Computed values

| Formula | Symmetry | Functional | Remark | Mean electronic dielectric constant ε$_∞$ | n$_∞$ (orientational average) |
|---|---|---|---|---|---|
| monoclinic Sr$_6$AsP$_3$ | Cm | DFT-PBEsol | doubtful | 8.348 | 2.889 |